Calculated properties

We ran r2SCAN on Cd2MgZnO4 [P1] and found that its average distance from Mg to its 4 nearest neighbors is 1.972 Å.